Relaxed structures from a DFT study of interstitial O near the interface of Hf0.5Zr0.5O2/SiO2 on Si(001)

They can include metastable forms and reference structures, such as a clean host or a free molecule. Learned potentials proposed many of the starting structures, and made any amorphous part.

A periodic cell (H4Hf17O131Si122Zr16), relaxed in r2SCAN:
290
Lattice="10.8885 0 0 0 10.8885 0 1.0861 -0.355 38.0228" pbc="T T T"
O 2.864 2.71 0.136
O 8.329 8.091 0.202
Si 4.038 3.841 0.289
Si 9.468 9.251 0.271
Si 1.599 1.715 0.409
Si 2.013 7.03 0.374
Si 4.115 9.368 0.421
Si 7.213 6.948 0.501
Si 7.518 1.781 0.563
Si 9.193 3.557 0.602
Si 0.252 8.127 1.544
Si 2.833 0.032 1.611
Si 8.487 0.001 1.716
Si 5.682 2.762 1.651
Si 3.032 5.443 1.724
Si 5.642 8.171 1.746
Si 8.32 5.361 1.8
Si 0.111 2.741 1.853
Si 4.281 1.355 2.976
Si 9.797 6.77 3
Si 1.541 9.507 3.001
Si 1.569 4.132 3.074
Si 4.352 6.779 3.131
Si 7.043 9.548 3.05
Si 9.792 1.27 3.195
Si 6.938 4.077 3.162
Si 5.637 0.001 4.387
Si 2.939 2.712 4.38
Si 8.358 2.679 4.447
Si 0.224 5.463 4.446
Si 8.414 8.14 4.372
Si 2.922 8.163 4.391
Si 5.654 5.44 4.538
Si 0.265 10.81 4.496
Si 1.617 1.344 5.793
Si 6.991 1.332 5.789
Si 4.262 4.052 5.809
Si 9.744 4.062 5.783
Si 1.58 6.816 5.789
Si 7.069 6.809 5.81
Si 4.296 9.514 5.77
Si 9.745 9.468 5.802
Si 8.371 -0.036 7.123
Si 0.225 2.697 7.142
Si 5.647 2.699 7.148
Si 2.919 5.439 7.145
Si 5.672 8.161 7.146
Si 2.961 -0.012 7.167
Si 8.403 5.419 7.171
Si 0.216 8.127 7.171
Si 4.324 1.347 8.535
Si 9.728 1.326 8.487
Si 7.014 4.048 8.508
Si 1.573 4.079 8.508
Si 4.306 6.775 8.502
Si 9.758 6.771 8.548
Si 1.58 9.496 8.507
Si 7.039 9.513 8.519
Si 11.068 -0.056 9.843
Si 5.705 -0.005 9.882
Si 2.964 2.746 9.857
Si 8.363 2.671 9.868
Si 5.66 5.407 9.871
Si 11.106 5.401 9.904
Si 2.959 8.145 9.866
Si 8.381 8.138 9.891
Si 1.569 1.341 11.1
Si 9.701 4.034 11.228
Si 1.597 6.781 11.23
Si 7.008 6.766 11.233
Si 4.36 9.504 11.205
Si 7.039 1.328 11.307
Si 4.336 4.063 11.29
Si 9.72 9.498 11.281
Si 2.976 0.048 12.427
Si 11.076 2.607 12.482
Si 8.342 5.403 12.603
Si 2.98 5.471 12.614
Si 5.694 8.143 12.619
Si 11.117 8.127 12.593
Si 8.344 -0.074 12.709
Si 5.696 2.695 12.694
Si 1.56 4.001 13.746
Si 1.681 9.553 13.764
Si 9.738 6.761 13.943
Si 4.293 1.274 13.96
Si 9.789 1.267 13.98
Si 4.286 6.874 14.034
Si 7.03 4.074 14.094
Si 7.005 9.44 14.143
Si 2.647 2.476 15.117
Si 10.96 5.144 15.092
Si 0.582 0.123 15.197
Si 3.311 8.706 15.21
Si 8.752 2.913 15.264
Si 5.109 10.35 15.251
Si 5.854 5.743 15.351
Si 8.239 7.817 15.442
O 1.568 1.354 15.603
O 9.887 4.029 15.707
O 7.066 6.742 15.826
H 0.899 5.788 16.134
O 3.056 3.199 16.514
O 8.225 2.159 16.625
O 11.305 10.223 16.629
H 5.391 -0.122 16.655
O 5.032 5.414 16.728
O 2.532 8.531 16.674
O 8.966 8.167 16.883
Si 1.398 9.304 17.558
O 6.453 3.592 17.822
O 10.035 5.944 17.821
Si 2.528 3.34 18.04
Si 7.836 2.783 18.073
O 1.03 4.003 18.075
Si 5.267 4.647 18.128
Si 9.826 7.52 18.106
O 11.271 8.246 18.255
O 9.162 3.603 18.551
Si 10.478 4.587 18.62
O 3.808 4.149 18.687
O 2.209 10.165 18.677
O 2.429 1.907 18.762
O 7.347 1.678 19.132
O 5.933 5.597 19.263
O 9.016 7.692 19.529
Si 2.062 0.601 19.623
O 6.298 10.184 19.93
O 11.362 0.621 19.998
O 8.869 -0.118 20.089
O 10.739 5.025 20.139
Si 7.374 0.506 20.222
Si 6.297 5.447 20.824
Si 10.25 -0.101 20.87
O 2.916 0.583 20.988
Si 9.239 8.082 21.076
O 10.491 9.143 21.14
O 7.798 5.14 21.327
O 9.36 2.695 21.394
O 6.098 6.935 21.446
Hf 5.87 9.003 21.422
O 5.282 4.333 21.473
O 7.169 0.962 21.745
O 3.216 5.894 21.705
Zr 9.843 4.622 21.824
O 7.891 8.68 21.846
O 4.004 8.438 21.962
O 9.567 6.893 22.142
O 10.586 2.736 22.214
O 2.903 3.232 22.244
Si 3.886 4.509 22.246
O 1.456 7.815 22.232
Si 2.937 7.308 22.43
O 10.404 0.192 22.456
O 5.147 10.525 22.685
Hf 3.232 1.138 22.877
O 11.433 5.051 23.203
Zr 7.623 6.723 23.172
Zr 11.521 9.332 23.266
O 2.433 10.08 23.439
Hf 6.549 0.947 23.642
O 1.566 1.83 23.727
O 4.944 2.127 23.69
O 6.493 5.182 23.82
O 3.83 4.763 23.889
O 8.909 4.957 23.897
Hf 10.401 1.629 24.004
O 8.387 2.086 24.017
O 5.866 7.76 23.975
O 3.292 7.322 24.102
Hf 1.855 3.88 24.193
Zr 4.388 9.301 24.214
Zr 10.438 6.105 24.763
O 8.668 7.487 24.771
O 11.452 7.932 24.768
O 10.726 -0.195 24.854
O 6.294 10.205 24.896
Zr 7.539 3.735 24.993
Hf 5.062 6.076 24.984
O 3.759 0.426 25.153
O 11.003 3.184 25.283
O 1.39 5.548 25.57
O 6.601 1.739 25.654
O 2.719 3.08 25.924
O 5.63 4.157 25.874
Zr 4.605 2.341 25.999
Hf 2.147 7.37 26.078
O 3.724 8.817 26.123
O 6.68 6.367 26.36
O 3.788 6.106 26.554
O 8.645 9.778 26.565
O 9.761 6.066 26.651
Zr 6.825 -0.218 26.81
Hf 8.299 7.625 26.798
O 8.014 3.8 26.922
Hf 10.531 10.499 26.866
O 1.485 0.86 26.966
O 1.268 9.173 26.966
Zr 3.028 10.522 26.998
O 9.951 1.544 27.081
Hf 0.934 2.797 27.177
O 4.796 0.771 27.454
O 6.523 8.823 27.639
Zr 6.482 4.926 27.862
O 1.895 6.929 28.133
O 9.941 7.962 28.131
O 4.982 3.391 28.156
O 7.367 1.113 28.262
O 10.406 3.986 28.253
Hf 8.888 2.564 28.443
O 2.291 3.773 28.381
Zr 3.299 5.534 28.532
O 7.988 6.192 28.58
Hf 9.919 5.914 28.824
O 5.198 6.34 28.918
O 2.77 9.735 28.982
O 10.593 10.39 28.954
Zr 11.683 8.562 29.082
Zr 5.668 1.806 29.28
O 0.895 1.918 29.442
O 7.266 3.485 29.448
Hf 5.786 8.287 29.455
O 5.462 10.462 29.775
O 3.748 1.502 29.943
O 11.062 6.951 30.209
O 9.246 1.935 30.344
Hf 2.366 2.954 30.281
O 2.977 5.066 30.442
O 7.374 8.158 30.474
Hf 3.645 10.367 30.605
Zr 10.878 0.537 30.683
O 9.522 4.713 30.802
O 4.418 8.449 30.954
O 11.748 9.391 31.001
O 5.81 2.573 31.312
Zr 7.898 3.284 31.473
O 1.983 0.882 31.679
O 1.035 3.722 31.689
Si 10.559 4.529 32.018
Si 7.699 8.423 32.034
O 3.456 3.347 32.193
O 7.08 4.996 32.157
Hf 11.149 7.878 32.24
O 2.387 7.224 32.326
O 9.161 7.875 32.316
O 9.864 0.17 32.395
O 7.458 9.985 32.35
Zr 2.498 5.186 32.545
Si 4.822 2.615 32.609
O 7.753 1.734 32.702
O 11.206 5.828 32.716
O 3.225 9.847 32.762
O 6.492 7.636 32.883
Si 8.373 0.28 33.002
O 4.296 1.113 32.977
O 4.732 5.963 33.043
Hf 4.055 7.958 33.03
Si 2.772 0.489 33.069
O 9.76 3.6 33.127
Si 6.377 5.976 33.197
O 5.436 3.339 33.937
O 11.199 8.731 34.029
O 1.946 0.78 34.39
O 2.431 5.219 34.505
O 8.209 0.074 34.618
O 7.188 5.849 34.605
Si 9.983 3.44 34.788
O 3.408 7.636 34.892
O 11.508 2.881 35.133
O 8.79 2.508 35.317
O 9.262 7.468 35.338
O 3.481 2.56 35.412
O 9.642 4.912 35.353
Si 1.958 1.959 35.517
Si 5.107 2.82 35.465
Si 2.445 6.473 35.53
Si 10.756 8.146 35.458
Si 7.8 1.255 35.642
O 6.191 1.594 35.62
Si 8.494 6.059 35.563
O 11.826 6.99 35.829
O 5.434 3.825 36.709
O 10.808 9.229 36.698
O 1.868 1.269 36.983
O 2.883 5.891 36.984
O 8.166 0.788 37.135
O 7.882 5.978 37.065
H 5.853 9.585 37.235
H 10.763 3.622 37.293
O 4.119 7.878 37.965

A periodic cell (H4Hf17O131Si122Zr16, charge -1, net moment 1 μB), relaxed in r2SCAN:
290
Lattice="10.8885 0 0 0 10.8885 0 1.0861 -0.355 38.0228" pbc="T T T"
O 2.872 2.743 0.208
Si 9.481 9.278 0.238
Si 4.051 3.869 0.275
O 8.333 8.129 0.251
Si 1.607 1.739 0.414
Si 2.025 7.053 0.351
Si 4.131 9.402 0.415
Si 7.53 1.804 0.544
Si 7.218 6.973 0.483
Si 9.207 3.587 0.595
Si 0.264 8.154 1.536
Si 2.849 0.061 1.62
Si 8.505 0.03 1.71
Si 5.698 2.79 1.653
Si 3.045 5.473 1.723
Si 5.655 8.201 1.747
Si 8.329 5.387 1.798
Si 0.115 2.769 1.862
Si 4.295 1.386 2.973
Si 9.806 6.8 2.988
Si 1.548 9.534 2.994
Si 7.058 9.58 3.041
Si 1.581 4.163 3.067
Si 4.358 6.811 3.127
Si 9.797 1.299 3.196
Si 6.947 4.107 3.159
Si 5.65 0.031 4.388
Si 2.948 2.742 4.383
Si 0.23 5.492 4.444
Si 2.928 8.194 4.394
Si 8.424 8.169 4.372
Si 8.365 2.709 4.452
Si 5.66 5.47 4.537
Si 0.273 10.837 4.496
Si 1.622 1.373 5.789
Si 6.998 1.363 5.789
Si 4.269 4.084 5.807
Si 9.752 4.093 5.78
Si 1.585 6.845 5.786
Si 7.074 6.838 5.805
Si 4.303 9.546 5.765
Si 9.753 9.498 5.799
Si 8.378 -0.006 7.128
Si 0.229 2.726 7.144
Si 2.925 5.471 7.149
Si 5.677 8.19 7.148
Si 2.966 0.017 7.169
Si 5.652 2.73 7.151
Si 8.407 5.448 7.173
Si 0.221 8.157 7.174
Si 4.327 1.377 8.532
Si 9.731 1.359 8.489
Si 1.576 4.111 8.503
Si 7.015 4.081 8.509
Si 4.311 6.807 8.504
Si 9.759 6.803 8.545
Si 1.585 9.527 8.507
Si 7.042 9.542 8.515
Si 11.07 -0.027 9.849
Si 5.706 0.022 9.885
Si 8.36 2.703 9.876
Si 2.968 2.779 9.855
Si 5.664 5.441 9.884
Si 11.108 5.435 9.903
Si 2.963 8.177 9.875
Si 8.38 8.167 9.894
Si 1.576 1.374 11.09
Si 9.695 4.08 11.221
Si 1.597 6.812 11.23
Si 7.007 6.806 11.245
Si 4.368 9.53 11.212
Si 7.033 1.355 11.307
Si 4.332 4.095 11.292
Si 9.716 9.526 11.28
Si 2.982 0.084 12.432
Si 11.074 2.645 12.466
Si 8.348 5.448 12.624
Si 2.976 5.504 12.625
Si 11.114 8.155 12.601
Si 8.333 -0.053 12.714
Si 5.688 2.724 12.698
Si 5.694 8.174 12.653
Si 1.54 4.039 13.734
Si 1.683 9.587 13.745
Si 9.791 1.301 13.938
Si 4.286 1.307 13.972
Si 9.744 6.805 13.971
Si 7.019 4.109 14.08
Si 4.268 6.907 14.056
Si 7.006 9.473 14.177
Si 2.618 2.516 15.12
Si 10.959 5.174 15.124
Si 0.56 0.147 15.186
Si 8.737 2.929 15.241
Si 3.283 8.749 15.24
Si 5.101 10.391 15.278
Si 5.841 5.76 15.38
Si 8.251 7.849 15.507
O 1.557 1.368 15.581
O 9.869 4.048 15.65
O 7.064 6.765 15.77
H 0.891 5.796 16.179
O 8.188 2.127 16.533
O 3 3.312 16.461
O 11.222 10.198 16.557
H 5.39 -0.073 16.675
O 2.476 8.578 16.663
O 5.061 5.451 16.759
O 8.92 8.152 16.954
Si 1.309 9.326 17.564
O 6.385 3.502 17.713
O 10.003 5.939 17.871
Si 7.787 2.717 18.02
Si 2.503 3.375 18.028
O 0.982 3.981 18.063
Si 5.274 4.603 18.141
Si 9.782 7.509 18.217
O 11.237 8.226 18.228
O 9.099 3.59 18.413
O 2.563 1.901 18.635
O 3.774 4.205 18.645
O 2.073 10.238 18.631
Si 10.418 4.549 18.662
O 7.308 1.531 18.965
O 6.004 5.444 19.294
Si 1.981 0.701 19.567
O 9.001 7.729 19.615
O 11.316 1.012 19.801
O 6.435 10.064 19.901
O 8.968 0.027 20.234
Si 7.41 0.469 20.195
O 10.679 4.923 20.175
O 2.815 0.547 20.916
Si 10.095 1.038 20.873
Si 6.321 5.21 20.879
O 9.461 2.503 20.978
Si 9.205 8.037 21.222
O 7.763 4.73 21.356
Hf 5.911 8.84 21.352
O 5.205 4.166 21.454
O 6.204 6.723 21.469
O 10.38 9.026 21.502
O 7.034 1.098 21.623
O 3.199 5.763 21.721
Zr 9.818 4.343 21.873
O 4.08 8.247 21.944
O 7.814 8.598 21.967
O 9.363 6.663 22.1
O 2.805 3.119 22.183
O 1.515 7.779 22.162
O 10.635 0.46 22.32
Si 3.822 4.358 22.253
Si 2.942 7.192 22.427
O 5.292 10.329 22.609
Hf 3.166 1.037 22.834
O 11.003 3.029 22.836
Zr 11.529 9.336 23.115
O 11.437 5.296 23.16
Zr 7.578 6.567 23.223
O 2.556 9.98 23.333
Hf 6.578 0.857 23.54
O 4.911 1.99 23.59
O 8.415 2.001 23.946
O 3.789 4.567 23.904
O 8.897 4.866 23.948
O 6.449 4.99 23.872
O 1.732 1.638 23.976
Hf 10.446 1.583 24.048
O 5.837 7.584 24.03
Hf 1.632 3.82 24.095
O 3.286 7.194 24.098
Zr 4.415 9.186 24.168
Zr 10.426 6.156 24.688
O 11.474 7.939 24.699
O 8.631 7.461 24.765
O 10.717 10.573 24.795
O 6.332 10.131 24.85
Zr 7.544 3.625 25.03
Hf 5.004 5.927 24.998
O 3.83 0.288 25.123
O 10.988 3.143 25.389
O 6.592 1.688 25.545
O 1.322 5.524 25.562
Zr 4.488 2.291 25.697
O 2.679 3.076 25.961
O 5.596 4.039 26.002
Hf 2.12 7.316 26.042
O 3.717 8.757 26.094
O 6.658 6.321 26.376
O 8.629 9.767 26.545
O 3.761 6.048 26.569
O 9.731 6.069 26.643
Zr 6.844 -0.204 26.73
Hf 8.278 7.6 26.764
Hf 10.549 10.425 26.802
O 1.476 0.798 26.945
O 1.291 9.134 26.948
Zr 3.056 10.495 26.944
O 7.997 3.765 26.959
O 9.928 1.461 27.069
Hf 0.97 2.755 27.189
O 4.687 0.988 27.405
O 6.493 8.861 27.605
Zr 6.49 4.957 27.922
O 1.87 6.883 28.125
O 9.962 7.983 28.081
O 7.281 1.15 28.22
O 10.389 3.945 28.267
Hf 8.887 2.517 28.405
O 2.242 3.801 28.424
Zr 3.358 5.515 28.546
O 4.891 3.726 28.551
O 8.014 6.193 28.614
Hf 9.95 5.906 28.739
O 5.2 6.46 28.928
O 10.621 10.368 28.939
Zr 11.711 8.538 29.034
O 2.796 9.709 28.95
Zr 5.596 1.903 29.212
Hf 5.785 8.375 29.428
O 0.917 1.894 29.466
O 7.293 3.464 29.458
O 5.4 10.494 29.722
O 3.731 1.518 29.989
O 11.025 6.964 30.207
O 9.237 1.876 30.334
Hf 2.367 2.983 30.279
O 7.388 8.242 30.45
O 2.907 5.132 30.479
Zr 10.881 0.512 30.645
Hf 3.601 10.377 30.583
O 9.531 4.657 30.846
O 4.436 8.494 30.993
O 0.933 9.38 30.98
O 5.846 2.515 31.332
Zr 7.917 3.252 31.434
O 1.985 0.872 31.714
O 1.056 3.697 31.745
Si 10.578 4.511 32.044
Si 7.707 8.45 32.011
O 3.503 3.384 32.179
O 7.087 4.964 32.168
Hf 11.153 7.873 32.171
O 9.165 7.901 32.32
O 9.887 0.126 32.398
O 2.392 7.241 32.353
O 7.449 9.997 32.399
Zr 2.509 5.2 32.525
Si 4.843 2.617 32.599
O 11.218 5.831 32.717
O 7.813 1.751 32.764
O 3.248 9.86 32.819
O 6.515 7.629 32.856
Si 8.408 0.279 33.006
Hf 4.073 7.978 33.001
Si 2.779 0.494 33.087
O 4.286 1.155 33.062
O 4.746 5.973 33.06
O 9.805 3.601 33.193
Si 6.392 5.977 33.171
O 5.449 3.35 33.944
O 11.225 8.714 34.01
O 1.952 0.796 34.422
O 2.432 5.221 34.526
O 8.258 0.079 34.644
O 7.207 5.865 34.6
Si 10.007 3.456 34.822
O 3.439 7.653 34.918
O 11.526 2.902 35.216
O 8.827 2.525 35.401
Si 5.126 2.826 35.449
O 9.655 4.921 35.416
O 9.285 7.48 35.371
Si 10.787 8.149 35.427
Si 1.975 1.973 35.528
O 3.503 2.568 35.481
Si 8.505 6.074 35.546
Si 2.468 6.491 35.507
Si 7.826 1.266 35.634
O 6.216 1.611 35.649
O 11.858 7.022 35.883
O 5.45 3.833 36.716
O 10.811 9.249 36.685
O 1.882 1.278 37.012
O 2.906 5.904 36.989
O 7.877 6.015 37.065
O 8.158 0.784 37.152
H 5.869 9.62 37.234
H 10.814 3.683 37.315
O 4.131 7.911 37.995

A periodic cell (H4Hf17O131Si122Zr16), relaxed in r2SCAN:
290
Lattice="10.8885 0 0 0 10.8885 0 1.0861 -0.355 38.0228" pbc="T T T"
O 2.865 2.716 0.14
O 8.33 8.098 0.206
Si 4.037 3.849 0.293
Si 9.467 9.26 0.275
Si 1.598 1.723 0.412
Si 2.013 7.039 0.381
Si 4.117 9.375 0.426
Si 7.211 6.957 0.504
Si 7.516 1.789 0.571
Si 9.19 3.565 0.608
Si 0.25 8.134 1.548
Si 2.833 0.039 1.614
Si 8.485 0.007 1.72
Si 5.68 2.769 1.657
Si 3.031 5.449 1.727
Si 8.317 5.368 1.804
Si 5.642 8.178 1.751
Si 0.11 2.747 1.856
Si 4.279 1.36 2.98
Si 9.796 6.775 3.003
Si 1.541 9.513 3.004
Si 1.569 4.137 3.078
Si 4.351 6.784 3.135
Si 7.043 9.554 3.055
Si 9.792 1.276 3.199
Si 6.936 4.084 3.167
Si 5.635 0.005 4.39
Si 2.937 2.716 4.384
Si 8.357 2.683 4.449
Si 0.222 5.466 4.448
Si 8.413 8.144 4.376
Si 2.921 8.167 4.393
Si 5.653 5.444 4.543
Si 0.264 10.814 4.499
Si 1.615 1.346 5.797
Si 6.99 1.335 5.792
Si 4.261 4.055 5.813
Si 9.743 4.065 5.785
Si 1.579 6.819 5.791
Si 7.068 6.811 5.814
Si 4.294 9.517 5.772
Si 9.745 9.471 5.805
Si 8.37 -0.034 7.125
Si 0.222 2.698 7.144
Si 2.917 5.441 7.147
Si 5.67 8.162 7.149
Si 2.959 -0.012 7.169
Si 5.646 2.7 7.15
Si 8.401 5.42 7.173
Si 0.214 8.128 7.173
Si 4.322 1.347 8.536
Si 9.726 1.327 8.49
Si 7.013 4.048 8.511
Si 1.571 4.08 8.508
Si 4.304 6.776 8.505
Si 9.756 6.771 8.55
Si 1.578 9.496 8.51
Si 7.037 9.514 8.52
Si 11.066 -0.057 9.845
Si 5.702 -0.006 9.884
Si 2.962 2.745 9.857
Si 8.359 2.671 9.87
Si 5.657 5.406 9.873
Si 11.103 5.4 9.905
Si 2.956 8.144 9.868
Si 8.379 8.137 9.89
Si 1.567 1.341 11.099
Si 9.698 4.034 11.228
Si 1.594 6.779 11.231
Si 7.005 6.766 11.233
Si 4.358 9.502 11.207
Si 7.035 1.327 11.308
Si 4.333 4.061 11.291
Si 9.716 9.497 11.281
Si 2.974 0.047 12.426
Si 11.074 2.606 12.48
Si 8.339 5.403 12.603
Si 2.976 5.467 12.615
Si 5.691 8.14 12.621
Si 11.112 8.125 12.593
Si 8.338 -0.077 12.71
Si 5.691 2.692 12.695
Si 1.556 3.998 13.747
Si 1.678 9.551 13.759
Si 9.733 6.76 13.945
Si 4.288 1.27 13.962
Si 9.786 1.265 13.974
Si 4.283 6.867 14.035
Si 7.025 4.073 14.092
Si 7 9.438 14.146
Si 2.639 2.471 15.118
Si 10.956 5.142 15.092
Si 0.576 0.119 15.191
Si 3.303 8.699 15.206
Si 8.748 2.911 15.256
Si 5.101 10.344 15.253
Si 5.848 5.737 15.356
Si 8.232 7.813 15.444
O 1.563 1.346 15.606
O 9.882 4.026 15.705
O 7.059 6.737 15.827
H 0.891 5.784 16.139
O 3.045 3.196 16.515
O 8.217 2.156 16.613
O 11.29 10.21 16.617
H 5.381 -0.13 16.659
O 5.031 5.406 16.736
O 2.515 8.513 16.665
O 8.954 8.161 16.888
Si 1.383 9.29 17.546
O 6.444 3.577 17.828
O 10.022 5.936 17.826
Si 2.517 3.335 18.04
Si 7.831 2.77 18.065
O 1.02 4.001 18.079
Si 5.26 4.634 18.134
Si 9.813 7.512 18.11
O 11.258 8.239 18.255
O 9.153 3.591 18.549
Si 10.466 4.579 18.625
O 3.8 4.137 18.69
O 2.201 10.155 18.656
O 2.409 1.899 18.757
O 7.35 1.646 19.108
O 5.924 5.578 19.277
O 9.002 7.681 19.534
Si 2.05 0.585 19.607
O 6.296 10.163 19.926
O 11.356 0.595 20
O 8.863 -0.143 20.095
O 10.723 5.013 20.145
Si 7.37 0.487 20.21
Si 6.294 5.414 20.836
Si 10.244 -0.123 20.875
O 2.917 0.559 20.965
Si 9.225 8.065 21.083
O 10.483 9.12 21.15
O 7.792 5.098 21.336
O 9.377 2.667 21.391
Hf 5.863 8.97 21.409
O 5.279 4.302 21.485
O 6.102 6.901 21.466
O 7.161 0.976 21.722
O 3.214 5.865 21.727
Zr 9.834 4.598 21.833
O 7.879 8.667 21.853
O 4.001 8.406 21.968
O 9.549 6.873 22.145
O 10.598 2.718 22.218
O 2.896 3.207 22.243
O 1.449 7.783 22.247
Si 3.884 4.479 22.258
Si 2.932 7.282 22.447
O 10.397 0.173 22.461
O 5.173 10.484 22.675
Hf 3.209 1.104 22.853
O 11.425 5.041 23.203
Zr 7.616 6.695 23.191
Zr 11.513 9.309 23.273
O 2.427 10.058 23.412
Hf 6.574 0.922 23.621
O 1.567 1.809 23.73
O 4.939 2.087 23.666
O 3.834 4.716 23.907
O 8.907 4.949 23.91
O 6.49 5.144 23.85
Hf 10.401 1.608 24.009
O 8.397 2.071 24.011
O 5.866 7.731 23.995
O 3.296 7.298 24.113
Hf 1.834 3.869 24.195
Zr 4.393 9.275 24.213
Zr 10.439 6.102 24.767
O 8.668 7.49 24.773
O 11.454 7.926 24.785
O 10.728 -0.213 24.86
O 6.29 10.204 24.901
Zr 7.542 3.716 25.028
Hf 5.061 6.048 25.007
O 3.744 0.397 25.113
O 10.997 3.169 25.284
O 6.61 1.739 25.622
O 1.388 5.538 25.57
Zr 4.573 2.311 25.84
O 2.707 3.07 25.93
O 5.618 4.122 25.93
Hf 2.154 7.357 26.105
O 3.726 8.824 26.127
O 6.684 6.369 26.37
O 3.791 6.104 26.564
O 8.638 9.801 26.565
O 9.755 6.064 26.651
Zr 6.834 -0.192 26.813
Hf 8.302 7.638 26.798
O 8.011 3.809 26.947
Hf 10.538 10.489 26.877
O 1.478 0.855 26.96
O 1.287 9.177 26.972
Zr 3.031 10.535 27.001
O 9.942 1.533 27.093
Hf 0.928 2.795 27.191
O 4.747 0.903 27.416
O 6.524 8.851 27.628
Zr 6.5 4.973 27.913
O 1.913 6.919 28.143
O 9.969 7.981 28.1
O 7.32 1.168 28.255
O 10.398 3.989 28.255
O 4.921 3.637 28.392
O 2.259 3.787 28.387
Hf 8.89 2.566 28.457
Zr 3.359 5.504 28.552
O 8.01 6.233 28.598
Hf 9.938 5.925 28.816
O 5.215 6.419 28.928
O 2.777 9.76 28.982
O 10.603 10.389 28.962
Zr 11.708 8.562 29.082
Zr 5.63 1.909 29.267
O 0.888 1.923 29.443
O 7.29 3.513 29.462
Hf 5.789 8.351 29.459
O 5.44 10.504 29.732
O 3.74 1.536 29.952
O 11.054 6.97 30.209
Hf 2.35 2.98 30.283
O 9.244 1.929 30.353
O 2.937 5.1 30.45
O 7.384 8.212 30.468
Hf 3.646 10.4 30.609
Zr 10.882 0.538 30.688
O 9.533 4.718 30.807
O 4.432 8.499 30.973
O 11.769 9.401 31.003
O 5.825 2.574 31.32
Zr 7.91 3.293 31.486
O 1.979 0.899 31.683
O 1.037 3.725 31.716
Si 10.564 4.543 32.03
Si 7.702 8.446 32.033
O 3.472 3.378 32.178
O 7.078 5.004 32.159
Hf 11.151 7.897 32.242
O 2.391 7.244 32.332
O 9.163 7.895 32.315
O 9.868 0.169 32.401
O 7.454 10.003 32.37
Si 4.826 2.632 32.608
Zr 2.503 5.206 32.553
O 7.768 1.749 32.724
O 11.211 5.847 32.718
O 3.219 9.867 32.776
O 6.497 7.648 32.873
Si 8.381 0.291 33.015
O 4.287 1.134 32.976
O 4.732 5.983 33.046
Hf 4.055 7.982 33.037
Si 2.765 0.507 33.074
O 9.757 3.622 33.14
Si 6.378 5.992 33.194
O 5.435 3.353 33.94
O 11.199 8.745 34.033
O 1.937 0.803 34.393
O 2.431 5.236 34.514
O 8.221 0.088 34.632
O 7.188 5.867 34.604
Si 9.981 3.459 34.8
O 3.408 7.653 34.9
O 11.506 2.902 35.144
O 8.789 2.526 35.331
O 9.261 7.486 35.342
O 3.481 2.574 35.416
O 9.64 4.931 35.363
Si 1.955 1.978 35.523
Si 5.107 2.833 35.467
Si 2.444 6.491 35.537
Si 10.755 8.162 35.462
Si 7.801 1.27 35.649
O 6.191 1.606 35.62
Si 8.491 6.078 35.566
O 11.825 7.007 35.836
O 5.434 3.835 36.714
O 10.805 9.244 36.704
O 1.867 1.283 36.986
O 2.88 5.904 36.99
O 8.16 0.801 37.143
O 7.875 5.995 37.067
H 5.856 9.589 37.239
H 10.758 3.632 37.3
O 4.121 7.885 37.972
